DFT results

Formula & Space group & System & Functional & Result & lab value \\
\hline
trigonal BGa$_{3}$Al$_{4}$N$_{8}$ & P3m1, trigonal & - & PET-MAD-S 1.6 (machine-learned potential) & volume per atom 10 A^3/atom & - \\
V3Si & P4/mmm & - & HSE & formation energy -0.4 eV/atom & V3Si (Pm-3n): formation enthalpy = -0.39 eV/atom (298 K) \\
monoclinic ordered Na$_{1.75}$Li$_{0.25}$S & Pm, monoclinic & - & MACE-MPA-0+D3(BJ) (machine-learned potential) & volume per atom 19 A^3/atom & - \\
triclinic BaCu$_{2}$SiS$_{3}$Se & P1, triclinic & - & GGA-PBEsol & transverse acoustic velocity v$_{T}$ in polycrystalline form 2.170 km s⁻¹; Debye temperature derived from elastic moduli 256.6 K & - \\
orthorhombic ordered Hf$_{0.5}$Ti$_{0.5}$Nb$_{4}$ & Cmmm, orthorhombic & - & r²SCAN & density of states N(E) averaged over approximately E$_{F}$ ± 0.2 eV 1.496 states/eV per atom & - \\
rhombohedral KSr$_{2}$O$_{6}$I & R$\bar{3}$, rhombohedral & +0.75% biaxial strain in the (11-20) plane & GGA-PBEsol & volume per atom 16 A^3/atom & - \\
Cu3Au-type ZrPt$_{3}$ & - & - & GGA-PBEsol & B$_{0}$ 253 GPa & - \\
NaLiBe2As2 & P-3m1 & - & PET-OMAD-S (machine-learned potential) & B$_{0}$ 50 GPa & - \\